Computed values

When V on C's site in 4H-SiC (P63mc) (4H polytype, quasi-cubic (k) C site, neutral, 3 unpaired electrons, V relaxed off the site, like an interstitial beside a vacancy, averaged over directions) is calculated with HSE06 (partly with r2SCAN force constants) + T-matrix and Boltzmann transport (remark: the same calculation in r2SCAN missed its lab check; leaves out scattering by the defect's spin or reorientation; from a small supercell, whose images affect the defect strongly), the phonon thermal conductivity at 300 K and a defect density of 1 × 10¹⁷ cm⁻³ is 469 W/m·K, the phonon heat conductivity for 1 × 10¹⁸ defects per cubic centimetre at 300 K is 452 W/m·K, the lattice thermal conductivity κ_l (300 K, 1e19 defects/cm³) is 353 W/m·K and the lattice thermal conductivity (LTC) with 1 × 10^20 defects/cm^3 at T = 300 K is 183 W/m·K.